First-principles data

## IrNa2Cs2O4 in No. 12, 193Ir Mössbauer spectrum
r²SCAN results
site-averaged isomer shift δIS (rel. to Ir metal): 1.76 mm/s